Computed values

B3LYP gives Pb$_7$Ti$_{16}$O$_{46}$(CO$_2$) (space group No. 12) a calculated E$_g$^dir of 2.69 eV, a calculated electronic band gap E$_g$ with SOC included of 2.58 eV, a ρ$_{calc}$ of 5.56 g/cm³ and a decomposition energy ΔE$_d$ (compound minus competing phases) of 97 meV atom⁻¹.
DFT-r2SCAN gives the Hf$_2$TiSi$_2$(2 0 1) surface (space group No. 127) a γ$_{surf}$ of 2.08 J m⁻².
r2SCAN+rVV10 predicts that Sr$_2$MgTeO$_6$ (space group No. 12) has a net magnetization of 0.00 μB per atom.
r2SCAN, against HSE06's band edges predicts that a Ca$_\text{Al}$ center in YAl$_7$N$_8$ (space group No. 8) has an acceptor energy level E$_A$ measured from the top of the valence band of 0.97 eV, a min(E$_T$ − E$_V$, E$_C$ − E$_T$) for the deepest defect level of 0.97 eV, a defect luminescence band maximum of 2.84 eV and a classical energy barrier to non-radiative capture at the defect of 2.82 eV.
DFT-r2SCAN predicts that the CuZnS$_2$(1 1 0) surface (space group No. 122) has a work function of 6.05 eV.
DFT-r2SCAN gives Ba$_6$La$_2$Fe$_4$O$_{15}$ (space group No. 9) a ρ$_{calc}$ of 5.97 g/cm³, a decomposition energy ΔE$_d$ (compound minus competing phases) of -13 meV atom⁻¹ and a cohesive energy E$_c$ of 5.69 eV atom⁻¹.
DFT-r2SCAN gives the (113) surface of Fe5Ni7 (space group P4/mmm) (remark: on (113), next to Fe and Ni) a r2SCAN dissociative adsorption energy of H$_2$ (adjacent fragments) of -1.30 eV.
DFT-r2SCAN gives Nb$_2$W$_5$Mo$_5$ (space group No. 12) an atomic volume of 16.1 A^3/atom.
r2SCAN+rVV10, without spin-orbit coupling, over all directions gives Ag$_2$ZnSnS$_4$ (space group No. 121) an electron effective mass of 0.16 m_0.
DFT-r2SCAN gives the Y$_5$Mg$_{24}$(1 1 1) surface (space group No. 217) a γ$_{surf}$ of 0.91 J m⁻².
DFT-HSE06 predicts that BaSr$_3$O$_4$ (space group No. 221) has a net magnetization of 0.00 μB per atom.
DFT-r2SCAN predicts that the (3 1 0) face of thorite (ThSiO$_4$) has a γ$_{surf}$ of 1.12 J m⁻².
the study of adsorption in HSE06 (starting from r2SCAN's structures) predicts that the GaSiO$_3$(10$\bar{1}$1) surface (space group No. 162) has an energy of adsorption of H$_2$O from the Heyd–Scuseria–Ernzerhof (HSE06) functional of -1.23 eV, an energy of adsorption of NH$_3$ from the Heyd–Scuseria–Ernzerhof (HSE06) functional of -1.49 eV and a HSE06 adsorption energy difference (H$_2$O minus NH$_3$) of 0.26 eV.
r2SCAN+D4 gives hexagonal GeSb$_2$Te$_4$ (space group No. 166) an atomic volume of 31.2 A^3/atom.
DFT-r2SCAN gives Sr6ZrO8 (space group Fm-3m) a calculated E$_g$^dir of 4.35 eV.
DFT-HSE06 gives MnHfBr$_6$ (space group No. 146) a calculated energy gap of 3.79 eV.